Computed values

Sn5Ge5Si2 in Pm; mBEEF; density of states within about 0.4 eV of the Fermi level: 0.045 states/eV per atom